[HSE06 on r2SCAN geometries] a-In–Ga–Zn–O with cation ratio In:Ga:Zn = 1:2:1, O atom (neighbours Ga at 1.79 Å (which has 4 O), Zn at 1.94 Å (4 O), Ga at 2.00 Å (4 O); 2.64 Å from the defect) at interstitial H (charge -1; as H on metal; nearest metals Ga at 1.6 Å, Ga at 2.7 Å, Zn at 2.7 Å, Zn at 3.0 Å and Zn at 3.3 Å) (remark: such values missed their lab check; a learned potential made the glass; usually not the lowest form at this charge): quadrupole coupling C_Q of ¹⁷O = 5.41 MHz, field-gradient asymmetry η = 0.71